When rhombohedral Ca3La3CdPb (R-3m, No. 166) is calculated with DFT-PBEsol (remark: doubtful: the cell and its end members may not have kept one structure), the mixing enthalpy with respect to R-3m Ca3La3Pb2 and R-3m Ca3La3Cd2 is 2.593 meV/atom.